Simulation summary

Ca4P6O19 (space group P-1), V_O center, site 2i at 0.18 0.97 0.44 / DD-RSH-CAM (remark: further charges may be stable) / transition level above valence band (+2/+1) 3.94 eV / transition level below conduction band (+2/+1) 6.19 eV / transition level above valence band (+1/0) 4.58 eV / transition level below conduction band (+1/0) 5.55 eV
cubic yttrium sesquioxide, Hf_Y-N_O / r²SCAN (remark: Hf_Y–N_O(+5) may not be converged) / transition level above valence band (+5/+3) 0.17 eV
CuPt-ordered Ga2AsP (space group R3m), As vacancy / r2SCAN with HSE06 band edges (remark: further charges may be stable) / transition level above valence band (-2/-3) 1.75 eV / transition level below conduction band (-2/-3) 0.11 eV
AgGa3As2Se2 (space group P-4m2), Mg on Ga's site, site 2f at 0.5 0.5 0.26 / HSE06 / transition level above valence band (0/-1) 0.05 eV / transition level below conduction band (0/-1) 0.89 eV
rock-salt potassium hydride, Li_i center / HSE06 / transition level above valence band (+1/0) 4.36 eV / transition level below conduction band (+1/0) 0.14 eV
cubic Bi₃Al₅O₁₂ (space group Ia-3d), aluminum-on-bismuth antisite defect / r2SCAN with HSE06 band edges (remark: further charges may be stable) / transition level above valence band (0/-2) 3.52 eV / transition level below conduction band (0/-2) 0.84 eV
strontium thioaluminate (space group Fddd), Al_S center, site 32h at 0.0 0.25 0.67 / r2SCAN with HSE06 band edges (remark: further charges may be stable) / transition level above valence band (+3/+1) 1.90 eV / transition level below conduction band (+3/+1) 2.91 eV / transition level above valence band (+1/0) 2.50 eV / transition level below conduction band (+1/0) 2.31 eV / transition level above valence band (0/-2) 3.72 eV / transition level below conduction band (0/-2) 1.10 eV
lithium hexachloroniobate (space group R-3), Mg_Li center / r2SCAN+rVV10 with HSE06 band edges (remark: further charges may be stable; The perfect crystal gains by a distortion that a defect or a carrier set off in another calculation, so it is probably unstable at 0 K, and these numbers are for the undistorted form) / transition level above valence band (+1/0) 2.62 eV / transition level below conduction band (+1/0) 0.51 eV
GaCdPS (space group R3m), H_i center / r2SCAN with HSE06 band edges / transition level above valence band (+1/-1) 1.65 eV / transition level below conduction band (+1/-1) 0.48 eV
hafnium zirconate (space group Pc), W_Hf-Y_Zr, an ordered alloy / HSE06 (remark: some electrons of W_Hf–Y_Zr(-5) may be the host's own; some electrons of W_Hf–Y_Zr(-7) may be the host's own; W_Hf–Y_Zr(-7) may not be converged) / transition level above valence band (-5/-7) 5.55 eV / transition level below conduction band (-5/-7) 0.03 eV
wurtzite-derived beryllium silicon nitride, Si_N center, site 4a at 0.08 0.62 0.37 / HSE06 (remark: further charges may be stable) / transition level above valence band (0/-1) 3.74 eV / transition level below conduction band (0/-1) 2.76 eV
HgCdS2 (space group Pmn21), N on S's site, site 2a at 0 0.42 0.12 / r2SCAN+rVV10 with HSE06 band edges / transition level above valence band (+3/+2) 0.12 eV / transition level below conduction band (+3/+2) 1.12 eV